Simulation summary

DFT-PBEsol predicts that TaRuCoGa(1 1 0) surface in #216 (4.3 Å thick film) has a WF of 4.56 eV.
TASK predicts that PtNi2Ga(1 0 0) surface in #119 (3.7 Å thick film) has a WF of 4.61 eV.